We ran PET-OMat-S (machine-learned potential) on hexagonal WO3 [P6/mmm, no. 191] (+4.5% shear strain between [11-20] and [1-100]) and found that its energy relative to the unstrained structure is 13.66 meV per atom and its σ_shear is 6.176 GPa.

When tetragonal SrPbTi2O6 (strontium lead titanium oxide) [P4/mmm, no. 123] (-1% biaxial strain in the (001) plane) is calculated with DFT-r2SCAN, the energy relative to the unstrained structure is 2.865 meV per atom and the mean biaxial stress (tension positive) is -3.886 GPa.

We ran PET-MAD-S 1.6 (machine-learned potential) on tetragonal ordered Ge0.25Si0.75 [P-4m2, no. 115] (+2% biaxial strain in the (100) plane) and found that its energy relative to the unstrained structure is 8.970 meV per atom and its mean biaxial stress (tension positive) is 3.409 GPa.

We ran PBE+D3(BJ) on monoclinic CdSn5O6 (cadmium tin oxide) [Cm, no. 8] (-1.5% uniaxial strain along [100]) and found that its energy relative to the unstrained structure is 1.115 meV per atom and its axial stress under uniaxial loading (tensile positive) is -1.287 GPa.